First-principles data

crystal & space group & functional & remark & convex hull distance ΔE_hull [meV/atom] & crystal density [g/cm^3] & formation energy with SOC [eV atom⁻¹] \\
\hline
Rb3Pr2AcTe6 & C2/m & r2SCAN+rVV10 & 4f levels left out & 3 & 5.22 & -1.683 \\